| Compound | Case | Functional | Remark | Electronic energy of the product complex relative to the isolated reactants [kJ/mol] |
|---|---|---|---|---|
| the aqueous cleavage of the Si-O bond of Si(OH)3-OC2H5 (a cluster model of deposited SiO2) by HF | 3 further explicit waters, etchant at 1 mol/L, associative path | ωB97M-V/SMD//B3LYP-D4 | this method missed its lab check | -66.9 |